Calculated properties

## InSiTe3 (P-31m)
r²SCAN results
calculated energy gap: 0.73 eV

## Zr2Ta5NbO12 (P1)
DSH results
calculated energy gap: 2.33 eV

## η-AuSn4 (Ccce)
HSE results
calculated energy gap: 0.00 eV

## zincblende BeS, ε_biax = +3% in the (001) plane
r²SCAN results
calculated energy gap: 3.25 eV
expt.: unstrained BeS (F-43m): band gap 5.5 eV

## PbCd2S3 (Imm2), uniaxial [001] strain of +3%
HISS results
calculated energy gap: 2.64 eV

## Pb3O4 (Pbam), ε_biax = +0.75% in the (100) plane
M06-SX results
calculated energy gap: 2.10 eV
expt.: unstrained Pb3O4 (red lead, P42/mbc): band gap 2.25 eV

## In4GaP5 (I-4), uniaxial [100] strain of -4.5%
r²SCAN+D3(BJ)-ATM results
calculated energy gap: 1.16 eV
expt.: unstrained Ga0.2In0.8P (alloy, F-43m): band gap 1.54 eV (single crystal, 300 K, direct, absorption)

## Hg5SeTe4 (Imm2), on the lattice of Cd5SeTe4
r²SCAN0 results
calculated energy gap: 0.40 eV

## NO2 (P-1), at 4 GPa
optPBE-vdW results
calculated energy gap: 2.07 eV

## YSeO3F (P21/m), uniaxial [100] strain of -1.5%
HSE results
calculated energy gap: 5.55 eV

## BeCdGeS3O (P1), ε_biax = +1% in the (010) plane
HSE results
calculated energy gap: 2.94 eV

## ScAgF4 (P4/mmm)
GGA-PBEsol results
calculated energy gap: 2.47 eV